Crystal & System & Method & Remark & Result \\
\hline
dimerized Si(100) (2×1) with a single H chemisorbed on every dimer atom & one impact of a neutral 25 eV Ar atom, incident along the normal, on a line that passes 0.35 Å from H 1.4 Å above the top and 0.28 Å from Si at the top, slab at 0 K, depths below the host's highest atom, negative above it & r2SCAN molecular dynamics & one trajectory, not a mean & kinetic energy of the slab (at 394.8 fs) 5.47 eV \\
adsorbate-free Pt(111) & one impact of a neutral 4 eV Xe atom, approach at 45° from perpendicular, extrapolated incoming path passing two first-layer Pt atoms at 0.97 and 1.34 Å, target temperature 0 K, depth increasing inward from the highest host atom & r2SCAN molecular dynamics & one trajectory, not a mean & kinetic energy of the slab (at 1.3 fs) 0.00 eV; kinetic energy of the slab (at 27.2 fs) 0.00 eV; kinetic energy of the slab (at 53.6 fs) 0.00 eV; kinetic energy of the slab (at 80.1 fs) 0.00 eV; kinetic energy of the slab (at 107.2 fs) 0.02 eV; kinetic energy of the slab (at 136.8 fs) 0.18 eV \\
rearranged form of amorphous SiO2 with F & one impact of a neutral 5 eV Cl atom, incident along the normal, aimed at a point 0.1 Å from the highest Si atom, on a line that passes 0.89 Å from F 0.8 Å above the top and 0.10 Å from Si 0.4 Å below the top, slab at 0 K, depths below the host's highest atom, negative above it & r2SCAN molecular dynamics & one trajectory, not a mean; a learned potential made the glass & kinetic energy of the slab (at 112.4 fs) 1.76 eV; kinetic energy of the slab (at 154.3 fs) 2.22 eV; kinetic energy of the slab (at 190.3 fs) 2.10 eV; kinetic energy of the slab (at 217.3 fs) 1.68 eV; kinetic energy of the slab (at 259.3 fs) 1.69 eV \\
Si₀.₅Ge₀.₅(100)-p(2×2) (clean, buckled dimers) & one impact of a neutral 25 eV Ar atom, incident along the normal, aimed at a point 0.1 Å from the highest Si atom, on a line that passes 0.10 Å from Si 0.9 Å below the top and 1.97 Å from Ge 3.1 Å below the top, slab at 0 K, depths below the host's highest atom, negative above it & r2SCAN molecular dynamics & one trajectory, not a mean & kinetic energy of the slab (at 275.6 fs) 6.27 eV; kinetic energy of the slab (at 443.5 fs) 3.68 eV \\
adsorbate-free Cu(111) & one impact of a neutral 50 eV Ar atom, incident perpendicular to a 0 K slab, targeted 0.1 Å from the uppermost Cu atom, undeflected path passing 0.10 Å from a top Cu atom and 1.36 Å from one 2.1 Å below the top, depths positive below and negative above the uppermost host atom & r2SCAN molecular dynamics & one trajectory, not a mean & kinetic energy of the slab (at 166.5 fs) 11.69 eV \\
adsorbate-free W(100) & one impact of a neutral 15 eV He atom, normally incident, aimed 1.18 Å from one top-layer W atom and 1.79 Å from another, substrate temperature 0 K, depths relative to the highest substrate atom, negative above it & r2SCAN molecular dynamics & one trajectory, not a mean & kinetic energy of the slab (at 0.5 fs) 0.00 eV; kinetic energy of the slab (at 2.9 fs) 0.00 eV; kinetic energy of the slab (at 5.3 fs) 0.00 eV; kinetic energy of the slab (at 7.8 fs) 0.00 eV; kinetic energy of the slab (at 10.5 fs) 0.02 eV; kinetic energy of the slab (at 11.1 fs) 0.04 eV \\
monolayer MoS₂ & one impact of a neutral 75 eV Ar atom, 0° off normal, aimed 0.1 Å from the center of the most open top-layer hollow, initial line of flight 1.73 and 1.87 Å from two top S atoms, T_sub = 0 K, depth w.r.t. the uppermost host atom (+ below, − above) & r2SCAN molecular dynamics & one trajectory, not a mean & kinetic energy of the slab (at 0.7 fs) 0.00 eV; kinetic energy of the slab (at 4.1 fs) 0.00 eV; kinetic energy of the slab (at 7.5 fs) 0.00 eV; kinetic energy of the slab (at 11 fs) 0.07 eV; kinetic energy of the slab (at 14.6 fs) 0.63 eV; kinetic energy of the slab (at 18.5 fs) 2.62 eV \\
chlorinated monoclinic HfO2(-111), with 2.3 terminal Cl and 6.9 bridging Cl per nm² & one impact of a neutral 25 eV Ar atom, incident along the normal, aimed at a point 0.1 Å from the highest atom, which is Cl, on a line that passes 0.07 Å from Cl 2.1 Å above the top and 0.70 Å from Hf 0.2 Å below the top, slab at 0 K, depths below the host's highest atom, negative above it & r2SCAN molecular dynamics & one trajectory, not a mean & kinetic energy of the slab (at 1.2 fs) 0.00 eV; kinetic energy of the slab (at 7.1 fs) 0.00 eV; kinetic energy of the slab (at 13.1 fs) 0.02 eV; kinetic energy of the slab (at 19.4 fs) 0.91 eV; kinetic energy of the slab (at 24.4 fs) 5.77 eV; kinetic energy of the slab (at 39.8 fs) 15.76 eV \\
(0001) graphite surface & one impact of a neutral 14 eV Ar atom, approach at 45° from perpendicular, extrapolated incoming path passing two first-layer C atoms at 1.42 and 0.43 Å, target temperature 0 K, depth increasing inward from the highest host atom & r2SCAN molecular dynamics & one trajectory, not a mean & kinetic energy of the slab (at 161.5 fs) 4.11 eV \\
adsorbate-free Ru(0001) & one impact of a neutral 25 eV F atom, incident perpendicular to a 0 K slab, targeted 0.1 Å from the uppermost Ru atom, undeflected path passing 0.10 Å from a top Ru atom and 1.48 Å from one 2.0 Å below the top, depths positive below and negative above the uppermost host atom & r2SCAN molecular dynamics & one trajectory, not a mean & kinetic energy of the slab (at 0.5 fs) 0.00 eV; kinetic energy of the slab (at 4.3 fs) 0.00 eV; kinetic energy of the slab (at 8 fs) 0.00 eV; kinetic energy of the slab (at 12.4 fs) 3.00 eV; kinetic energy of the slab (at 14.6 fs) 10.35 eV; kinetic energy of the slab (at 20.1 fs) 12.82 eV \\
adsorbate-free Mo(110) & one impact of a neutral 25 eV Cl atom, normally incident, aimed 0.87 Å from a top-layer Mo atom and 0.84 Å from one 2.1 Å deep, substrate temperature 0 K, depths relative to the highest substrate atom, negative above it & r2SCAN molecular dynamics & one trajectory, not a mean & kinetic energy of the slab (at 0.7 fs) 0.00 eV; kinetic energy of the slab (at 5.9 fs) 0.00 eV; kinetic energy of the slab (at 10.9 fs) 0.01 eV; kinetic energy of the slab (at 16.1 fs) 0.07 eV; kinetic energy of the slab (at 20.6 fs) 2.89 eV; kinetic energy of the slab (at 24.3 fs) 8.43 eV \\